HSE06+SOC run on GaAs/AlAs on AlAs(110) finished: conduction band offset Ec(AlAs) − Ec(GaAs) = 0.126 eV, valence band offset Ev(GaAs) − Ev(AlAs) = 0.600 eV, calculated bandgap of GaAs = 1.27 eV, calculated bandgap of AlAs = 1.99 eV [lab value: the interface of AlAs with GaAs: valence band offset 0.4 eV (in size, (110) face, GaAs grown on AlAs at 580 C, XPS); the interface of GaAs with AlAs: conduction band offset 0.29 eV (AlAs's edge is the higher, 300 K)]